First-principles data

| crystal | space group | theory | result | experiment |
|---|---|---|---|---|
| monoclinic CaB2O4 | C2/c, #15 | r2SCAN | mass density 2.72 g/cm³; energy relative to competing phases 20 meV per atom; E_coh 6.57 eV atom⁻¹ | CaB2O4 (II, Pccn): density = 2.885 g/cm³ (high-pressure form) |
| cubic NaCu3Co4O12 | Im-3, #204 | r2SCAN | mass density 6.14 g/cm³; energy relative to competing phases 35 meV per atom; E_coh 4.33 eV atom⁻¹; DOS(EF) 0.49 per eV per atom | - |